{"compound": "zinc-blende CdTe", "space_group": "F-43m", "system": "interstitial Si", "method": "r2SCAN+rVV10 with HSE06 band edges", "remark": "a charge may not be stable; a lower state may be missing; the guest may have taken a host atom's site; spin-orbit coupling matters here, and is left out; an unsure finite-size correction", "transition level above valence band (+4/+2) [eV]": 0.03, "transition level below conduction band (+4/+2) [eV]": 1.54}
{"compound": "amorphous In-Zn mixed oxide with a molar In-to-Zn ratio of 1:3", "system": "In atom (with a share of the trapped electrons; neighbours O at 2.09, 2.17 and 2.23 Å; nearest metal Zn at 2.62 Å; 2.74 Å from the defect) at interstitial H (charge -1; as a hydroxyl; nearest metals Zn at 2.3 Å, Zn at 2.5 Å, Zn at 2.7 Å, In at 2.7 Å and In at 2.7 Å)", "method": "DFT-r2SCAN", "remark": "a learned potential made the glass; it may ionize in a larger cell; metals trap two of the electrons, and in HSE06 such forms are almost never as stable as charge +1", "gain of s electrons in the atom's sphere (relative to the same atom without the defect)": 0.17}
{"compound": "GaAlAs2 (P-4m2) with Si on 6.25% of the As sites (1.4×10²¹ cm⁻³)", "system": "ordered alloy, periodic array of neutral dopants, at the undoped r2SCAN lattice, no spin-orbit coupling", "method": "HSE06 on r2SCAN geometries", "remark": "not checked against measurements", "energy of the conduction valley at Γ relative to the band edge (undoped host) [eV]": 0.049, "change on doping in the energy of the conduction valley at Γ relative to the band edge [eV]": 0.048, "energy of the conduction valley at 0.94 of the way from Γ to M relative to the band edge (undoped host) [eV]": 0.254, "change on doping in the energy of the conduction valley at 0.94 of the way from Γ to M relative to the band edge [eV]": -0.044}
{"compound": "rutile (TiO2)", "system": "Co incorporated on the Ti sublattice (Co_Ti), N↑ − N↓ equivalent to 2 μB at q = +1 and 1 μB at q = 0", "method": "DFT-r2SCAN", "remark": "one charge is never the lowest (negative U); the same atoms are lower as another defect; one charge would lose its carrier to a band; depends on the cell's size", "mass-weighted displacement ΔQ between the charge states (+1/0) [amu^½ Å]": 2.59, "largest displacement of an atom between the charge states (+1/0) [Å]": 0.17}
{"compound": "clean, 2×1-reconstructed (001) face of germanium", "system": "band of the symmetric P-H stretch of PH2 bonded to Ge (one mode per cell) at the reacting site after the step PH3(g) → PH2* + H* (at the two atoms of one dimer (bare Ge and bare Ge)), cell area 2.6 nm²", "method": "DFT-PBEsol", "remark": "not checked against measurements; the product may have lower forms; rough, from few k-points", "infrared intensity (per cell, summed over both in-plane directions) [km/mol]": 7.5}
{"compound": "H2 on the N(CH3)2-modified RuAl(100) slab (aluminum termination, initial N(CH3)2 surface density 3.7 per nm²)", "system": "surface cell area 1.07 nm²", "method": "optB88-vdW//rev-vdW-DF2", "remark": "the same calculation in rev-vdW-DF2 missed its lab check on clean surfaces; the layer rearranges into a lower form than its reference", "adsorption energy (negative if bound) [eV]": -0.08, "change in adsorption energy from the clean surface (positive if weaker) [eV]": -0.02}
{"compound": "pristine Rh(111) slab", "system": "band of the bend of CH bonded to two C and Rh (mixed with the bend of CH bonded to two C and Ru; the 6th highest in wavenumber of 6 such; 4 modes per cell) at the reacting site after the step RuCp2 → Ru(C5H5)* + C5H5*, cell area 1.0 nm²", "method": "rev-vdW-DF2", "remark": "not checked against measurements; the product may have lower forms", "infrared intensity (per cell, field normal to the surface) [km/mol]": 32}
{"compound": "GaN", "space_group": "P63mc", "system": "Be on Ga's site at the threading screw (c-type) dislocation, Burgers vector [0001], line along [0001], lowest core structure found, one defect per 10.4 Å of line", "method": "HSE06 on r2SCAN geometries", "remark": "the same calculation in r2SCAN missed its lab check in Si; the core shifts or is rebuilt, so it depends on the defects' spacing", "binding energy to the dislocation (positive if they attract, Fermi level 1.36 eV above the valence band) [eV]": 2.47, "binding energy to the dislocation (positive if they attract, Fermi level 3.07 eV above the valence band) [eV]": 1.28}
{"compound": "amorphous Ga-Zn mixed oxide with a molar Ga-to-Zn ratio of 1:2", "system": "O atom (bonded to 4 Zn at 1.91 to 2.17 Å), defect-free quenched configuration #3", "method": "LAK on r2SCAN geometries", "remark": "such values missed their lab check; a learned potential made the glass", "quadrupole coupling C_Q of ¹⁷O [MHz]": 1.36}
{"compound": "amorphous indium gallium zinc oxide with an atomic ratio of In:Ga:Zn = 2:1:3", "system": "Zn atom (bonded to 4 O; 2.46 Å from the defect) at an O vacancy holding two H (charge +2; as one H on metal and a hydroxyl; the missing O was bonded to 3 In and 1 Zn; nearest metals In at 2.1 Å, In at 2.1 Å, Zn at 2.5 Å, In at 2.6 Å and Zn at 3.2 Å)", "method": "DFT-r2SCAN", "remark": "not checked against measurements; a learned potential made the glass; without the cell's charged background, about 0.2 eV higher per unit of positive charge; with the core hole its sign may differ", "initial-state Zn 1s binding-energy shift (relative to its element's mean in the defect-free film) [eV]": 0.09, "initial-state Zn 1s binding-energy shift (relative to the same atom without the defect) [eV]": 0.29}
{"compound": "Ni(CO)4 on Ni/Si-terminated NiSi(111) with 4.3 preadsorbed I atoms/nm²", "system": "surface cell area 1.16 nm²", "method": "rev-vdW-DF2", "remark": "this method missed its lab check on clean surfaces; an adsorbed state may be short-lived; it binds differently on the clean surface", "change in adsorption energy from the clean surface (positive if weaker) [eV]": 0.79}
{"compound": "amorphous Hf2Si2O5N2", "system": "reaction Si-O + H2 → Si-H + H-O of one molecule with one Si-O bond, at one 1.61 Å bond picked for a low transition state, with the attacked Si bonded to 3 O and 1 N, and the leaving O to 1 Si and 1 Hf at an angle of 97° to the bond", "method": "rev-vdW-DF2 on r2SCAN+rVV10 geometries", "remark": "not checked against measurements; a learned potential made the glass; other bonds change too; the search is unsure in glasses with a metal", "energy of the molecule beside the bond before it reacts (relative to the free gas and the empty glass) [eV]": 0.52}